When ThMn4Al8 (I4/mmm) is calculated with r2SCAN + SOC, the magnetic anisotropy constant K is -3.16 MJ/m³ and the E_MCA is -1.0 meV per magnetic atom.